Simulation summary

AlGaIn5N7 (R3m), -1.5% [0001] uniaxial strain by HSE03 => calculated band gap 1.52 eV